* tetragonal CrCu2S4 [P-42m, No. 111], point defect V_S (q = 0), S-rich conditions: r2SCAN+rVV10 ΔEf 2.39 eV
* monoclinic VHfO4 [P2/c, No. 13], point defect v_V (q = 0), V-rich conditions: r2SCAN+U ΔEf 8.38 eV